According to RPBE//r2SCAN+rVV10, a neutral Sb atom on P's site in InP(110) clean surface (1.47 nm² cell) (remark: r2SCAN+rVV10 missed its lab check) has a ΔE_seg from layer 6 to the surface layer, negative when the atom prefers the surface layer of -0.73 eV, a ΔE_seg(L6→L2), negative for favourable segregation of -0.10 eV, an E_seg(6→3), negative = favourable of -0.13 eV and an E(layer 4) − E(layer 6) of -0.01 eV.

At the DFT (r2SCAN) level, GaSb (F-43m) (in tension along [100], other stresses relaxed) shows a smallest gallium–antimony separation at maximum stress between atoms that were neighbours at zero strain of 2.84 Å and a length of the longest original Ga–Sb bond at the stress maximum of 2.84 Å.

According to harmonic transition-state theory on optB88-vdW//rev-vdW-DF2, the reaction Ni(tmeda)Cl* + Al(CH3)2Cl2* → Ni(tmeda)(CH3)Cl* + Al(CH3)Cl2* on Al-terminated Ni2Al3(10-11) (tmeda: tetramethylethylenediamine) (remark: the same calculation in rev-vdW-DF2 missed its lab check on barriers; a bond is so stretched that an adsorbate may be little more than its pieces; the barrier may be far too high, as the path may not begin at the reactant's lowest pose; further bonds break past the saddle) has a log10 of the reverse reaction rate per site in s⁻¹ at unit coverages and 300 °C of -1.3.

According to HSE06-D3(BJ)//r2SCAN+rVV10, the reaction AlCl3(g) + NH2* → NH(AlCl2)* + HCl(g) (exchange with a surface group; the two bonds swap partners) at a surface In atom on otherwise bare InN(10-10) (a neighbouring N bears H, 1.61 nm² cell) (remark: not checked against measurements; a higher saddle may lie on the way; other bonds change too; the surface rearranged as it relaxed) has an activation energy from an intermediate of 2.07 eV, a TS energy vs. separated reactants of -2.61 eV, a reverse activation energy from an intermediate of 1.97 eV and an effective energy barrier including the desorption step (largest climb from any state to any later state) of 2.82 eV.

At the rev-vdW-DF2 level, H2 adsorbed on Si-terminated CoSi2(111) precovered with 10.8 H per nm² (1.12 nm² cell) (remark: this method missed its lab check on clean surfaces) shows an adsorption energy E_ads (negative = bound) of -0.06 eV and an adsorption energy relative to that on the clean surface (positive = destabilized) of -0.01 eV.

At the rev-vdW-DF2 with HSE06 band edges level, substitutional Nb on the Al site (Nb_Al) in InAl3As4 (P-43m) (an ordered alloy, with the pure elements as reservoirs) (remark: not checked against measurements) shows an E_form (E_F at midgap) of 2.54 eV and a thermodynamically stable charge state at E_F = E_VBM + E_g/2 of 0.00 e.

At the DFT (r2SCAN) level, a Ga atom (bonded to 6 O; 2.57 Å from the defect) at interstitial H (charge -1; as a hydroxyl; nearest metals Ga at 2.5 Å, Ga at 2.6 Å, In at 2.9 Å, In at 3.1 Å and Ga at 3.3 Å) in amorphous In-Ga oxide (In:Ga = 1:2) (remark: not checked against measurements; a learned potential made the glass; it may ionize in a larger cell; metals trap two of the electrons, and in HSE06 such forms are almost never as stable as charge +1; without the cell's charged background, about 0.2 eV higher per unit of positive charge; with the core hole its sign may differ) shows an initial-state gallium 1s core-electron binding energy minus its mean value in the film without defects of 0.18 eV and a Ga 1s BE shift (initial state only, same atom, defective minus pristine) of 0.23 eV.

At the hybrid DFT (HSE06) level, an O vacancy with added S near the interface of orthorhombic Hf0.5Zr0.5O2(100) on amorphous SiO2 (0.3 Å into the orthorhombic Hf0.5Zr0.5O2 from interface 1) (remark: one site in one model; not checked against measurements) shows a passivation reaction energy (negative if exothermic) exchanging atoms with orthorhombic S8 (Fermi level at mid-gap of orthorhombic Hf0.5Zr0.5O2) of 1.26 eV and a passivation reaction energy (negative if exothermic) from H2S, releasing H2 (Fermi level at mid-gap of orthorhombic Hf0.5Zr0.5O2) of 1.69 eV.

According to ωB97M-V/SMD//B3LYP-D4, aqueous Si–N cleavage of the Si(NH2)F2-N(SiH3)2 cluster model of SiN_x with water as the reactant and NH3 as the promoter (3 further explicit waters, etchant at 1 mol/L, associative path) (remark: this method missed its lab check; the change with temperature is unreliable; ωB97M-V's Si-N barriers are far below those from measured etch rates) has an overall free-energy barrier ΔG‡ (80 °C, largest climb from the reactants or any earlier minimum) of 44.6 kJ mol⁻¹ and a log10 of the pseudo-first-order Eyring rate constant per bond in s⁻¹ at 80 °C and 1 mol/L etchant of 6.3.

According to HISS, a H interstitial defect complexed with substitutional F on the O site (H_i–F_O) in α-quartz SiO2 (P3221) (net spin 1 μB at charge +1 and 0 μB at charge 0) (remark: one charge is never the lowest (negative U); one vibration describes it poorly; from an extrapolated curve; such barriers missed their lab check, and real ones can be far lower) has an electron capture barrier from Marcus theory (initial charge state +1) of 0.96 eV, a classical hole capture barrier at charge 0 from the configuration coordinate diagram of 0.06 eV and a non-radiative hole-capture barrier by Marcus theory, starting from charge state 0 of 0.18 eV.

According to r2SCAN on HSE06 geometries, substitutional Hg on the Ge site (Hg_Ge) in rutile GeO2 (charge 0, spin 1, about D2h symmetry, nucleus: O with 2 Ge at 1.84 to 1.87 Å and 1 Hg at 2.08 Å, 2.08 Å from the atom with the most spin, mean of 4 alike) (remark: in a test radical the isotropic part was over 25% off the all-electron value) has an isotropic part of the ¹⁷O hyperfine tensor of -35.5 MHz and a ¹⁷O dipolar hyperfine coupling T (A∥ = a_iso + 2T) of -19.4 MHz.

According to DFT (r2SCAN), a Ga atom (bonded to 4 O; 2.07 Å from the defect) at an O vacancy (charge +2; the missing O was bonded to 3 Ga; nearest metals Ga at 1.9 Å, Ga at 2.1 Å, Ga at 2.4 Å, Ga at 3.5 Å and Ga at 3.5 Å) in amorphous Ga2O3 (remark: not checked against measurements; a learned potential made the glass; without the cell's charged background, about 0.2 eV higher per unit of positive charge; with the core hole its sign may differ) has an initial-state gallium 1s core-electron binding energy minus its mean value in the film without defects of 0.46 eV and a Ga 1s BE shift (initial state only, same atom, defective minus pristine) of 0.39 eV.

According to r2SCAN ΔSCF on r2SCAN+rVV10 geometries, an N atom (bonded to 2 C and Hf) of intact adsorbed HfCp(NMe2)3 on pristine Rh(111) (coverage 1.01 per nm²) (remark: not checked against measurements; partly dissociated, with a bond stretched by over 18%) has an initial-state part of the N 1s shift (relative to N bonded to 2 C and Hf in gaseous HfCp(NMe2)3, a mean over 3 such atoms, after adding the adsorbate-free surface's work function) of 1.93 eV.

At the optB88-vdW//rev-vdW-DF2 level, the reaction CoCl2* → CoCl* + Cl* on Co/Si-terminated CoSi(100) precovered with 8.5 Cl per nm² (1.17 nm² cell) (remark: the same calculation in rev-vdW-DF2 missed its lab check on clean surfaces' barriers; the barrier may be too high, as the path starts above the reactants' lowest state; the surface itself rearranges; the layer rearranges into a higher form than its reference, and a lower one may exist; any barrier to entering the layer is left out; only an estimate, as no saddle converged) shows an apparent activation energy relative to the gas-phase reactant of 0.31 eV.

According to r2SCAN ΔSCF on r2SCAN+rVV10 geometries, an F atom (bonded to Si of the surface) of reacted ClF3 (split into ClF (with no bond to the surface), CH3F (with CH3 from the slab, with no bond to the surface) and F (on Si)) on (111) face of silicon in which each topmost atom carries one CH3 (coverage 0.87 per nm²) (remark: not checked against measurements; other products may be lower) has a F 1s chemical shift referenced to gas-phase ClF3, mean of 3 F bonded to Cl of -3.59 eV, a ΔE_IS(F 1s) relative to F bonded to Cl in gaseous ClF3, averaged over 3 such F atoms of -1.98 eV and a final-state (screening) contribution to the F 1s binding-energy shift relative to F bonded to Cl in gaseous ClF3, averaged over 3 such atoms of -1.61 eV.

According to harmonic transition-state theory on optB88-vdW//rev-vdW-DF2, the surface reaction SiBr2N(CH3)2* → N(CH3)2* + SiBr2* on the Si termination of HfSi(210) indexed with b < c < a (remark: the same calculation in rev-vdW-DF2 missed its lab check on barriers; a bond is so stretched that an adsorbate may be little more than its pieces; the barrier may be far too high, as the path may not begin at the reactant's lowest pose) has a log10 of the forward rate constant in s⁻¹ at 200 °C of 0.1, a log10 of the forward rate constant in s⁻¹ at 300 °C of 2.4 and a log10 of the forward rate constant in s⁻¹ at 400 °C of 4.1.

At the rev-vdW-DF2 level, OH adsorbed on Al/Co-terminated CoAl(110) precovered with 13.2 O per nm² (0.91 nm² cell) (remark: the surface itself rearranges; the layer rearranges into a higher form than its reference, and a lower one may exist; an adsorbed state may be short-lived; may include a further rebuilding of the surface) shows a minimum adsorbate–surface O–Al distance of 1.87 Å and a r(O–H) within the adsorbate of 0.97 Å.

According to harmonic transition-state theory on r2SCAN+rVV10//rev-vdW-DF2, the reaction Al(CH3)2Cl* → Al(CH3)Cl* + CH3* on Al/Rh-terminated RhAl(110) precovered with 15.8 Rh per nm² (1.01 nm² cell) (remark: the same calculation in rev-vdW-DF2 missed its lab check on clean surfaces' barriers; an adsorbed state may be short-lived; it may split as it lands; no saddle, as the path falls straight to the products; may be too fast, as any rise to the separated fragments isn't counted) has a log10 of the forward rate constant in s⁻¹ at 200 °C of 12.7, a log10 of the forward rate constant in s⁻¹ at 300 °C of 12.6 and a log10 of the forward rate constant in s⁻¹ at 400 °C of 12.5.

According to DFT (r2SCAN), a C dangling bond backed by three Si near the nitrided SiO2/4H-SiC interface on the polar faces (0.9 Å into the 4H-SiC from interface 2, the C face, (000-1), of 4H-SiC against nitrided SiO2, total charge 0, reaction: C-H + H′2 → C-H′ + HH′) (remark: one path at one site in one model; only H's modes are counted; the same calculation in HSE06 missed its lab check) has a ZPE correction to the forward barrier (H) of -0.146 eV, a zero-point vibrational energy (ZPVE) correction to the forward barrier height, deuterium case of -0.103 eV, a zero-point shift of the backward barrier, protium of -0.145 eV, a ΔZPE‡_rev (D) of -0.103 eV, a zero-point energy of the products minus that of the reactants, with hydrogen of 0.000 eV and a ZPE correction to ΔE_rxn with D in place of H of 0.000 eV.

At the hybrid DFT (HSE06) level, substitutional Si on the Hf site complexed with substitutional N on the O site (Si_Hf–N_O) in o-HfO2 (Pca21) (charge 0, spin 1/2, on the O site with 3 Hf at a mean 2.10 Å, about C1 symmetry, nucleus: O with 4 Hf at 2.11 to 2.27 Å, 2.88 Å from the atom with the most spin) (remark: this charge is never the stable one; the electron may be partly the host's own) shows a ¹⁷O principal hyperfine coupling constant (smallest in magnitude) of -3.63 MHz, a principal component of A(¹⁷O) with the second-largest magnitude of -3.66 MHz, an oxygen-17 hyperfine interaction tensor eigenvalue farthest from zero of -12.4 MHz and a core-polarization contribution to the ¹⁷O isotropic hyperfine coupling constant of 2.10 MHz.

At the RPBE on r2SCAN geometries level, the recoil ejection of F from the surface of molybdenum (100) (clean starting surface, added fluorine coverage 10.1 nm⁻²) (kick along the outward normal to the F atom, which has 2 F-Mo bonds to the surface and is outermost, 0.79 nm² cell at 0 K) (remark: the same calculation in r2SCAN missed its lab check on differences between elements' cohesive energies) shows an unrelaxed removal energy of neutral F (all atoms fixed) of 5.00 eV.

At the PBEsol ΔSCF on r2SCAN+rVV10 geometries level, a surface Al atom (bonded to F and 3 N; 1.7 Å below the adsorbate-free surface's top heavy atom) beside intact adsorbed InMe3 on AlN(0001) with a 3:4 ratio of adsorbed F to top-layer Al (coverage 1.00 per nm²) (remark: its lab check passed, but had no case like this; the slab has an unscreened polarization field; partly dissociated, with a bond stretched by over 18%; the slab's own field lowers the top's lines by roughly 0.55 eV against the substrate's; at best metastable, as a reacted form is lower; a bond of the surface opens) shows a ΔBE(Al 2p3/2) vs. the substrate peak of -0.48 eV.

At the scalar-relativistic Hartree-Fock level, an isolated neutral Lu–Lu atom pair (lowest electronic state found, relative to the separate atoms) (remark: not checked against measurements) shows an interatomic potential at 0.4 Å of 9596.0 eV, an interatomic potential at 0.45 Å of 6622.9 eV, an interatomic potential at 0.5 Å of 4702.2 eV, an interatomic potential at 0.6 Å of 2412.4 eV, an interatomic potential at 0.7 Å of 1296.7 eV and an interatomic potential at 0.8 Å of 731.8 eV.

According to r2SCAN-D4/SMD//B3LYP-D4, the H3O⁺-assisted cleavage of the Si–N bond of Si(NH2)3-NHSi(OH)3 (a Si3N4 model cluster) by HF in water (3 further explicit waters, etchant at 1 mol/L, its parts already together, associative path) (remark: this method missed its lab check; probably overstates the barrier, as another protonated group would leave first; ωB97M-V's Si-N barriers are far below those from measured etch rates) has an overall free-energy barrier ΔG‡ (25 °C, largest climb from the reactants or any earlier minimum) of 44.9 kJ mol⁻¹ and a log10 of the per-bond transition state theory rate in s⁻¹ at 25 °C with 1 M preformed etchant complex of 4.9.